Calculated properties

CaZn$_{2}$As$_{2}$ (P$\bar{3}$m1), same cell size and shape as CaZn$_{2}$P$_{2}$
functional: LDA
hole effective mass m$_{h}$* harmonically averaged over directions: 0.153 m0